First-principles data

* TiF$_{2}$ (Fm-3m): PBE max. atomic spin moment m$_{s}$ 1.752 μB
* L12 Ni$_{3}$Ge, using the Ni$_{3}$Si cell parameters: LDA max. atomic spin moment m$_{s}$ 0.000 μB